DFT results

Task: estimate the LDA result for SrAg3AlGa intermetallic (P6_3/mmc) (remark: doubtful: it includes the strain energy of another functional's geometry).
Answer: E_mix (ref. SrAg3Ga2 and SrAg3Al2, both P6/mmm) 2.967 meV atom⁻¹